formula  system  functional  remark  Fermi energy, from the orthorhombic Hf0.5Zr0.5O2 VBM, at which charge states +1 and 0 are equally stable [eV]  Fermi energy, from the orthorhombic Hf0.5Zr0.5O2 VBM, at which charge states 0 and -1 are equally stable [eV]
near-interface V_O–H defect in the o-Hf0.5Zr0.5O2(100)/a-SiO2 stack  offset 1.8 Å from interface no. 2 toward the interior of the orthorhombic Hf0.5Zr0.5O2  HISS  one site in one model; a metastable level in HSE06; the same calculation in HSE06 missed its lab check  5.54  5.67
near-interface V_O–H defect in the o-Hf0.5Zr0.5O2(100)/a-Al2O3 stack  at a depth of 0.0 Å in amorphous Al2O3 from interface 1  HSE06  one site in one model; a metastable level; this method missed its lab check  5.12  5.03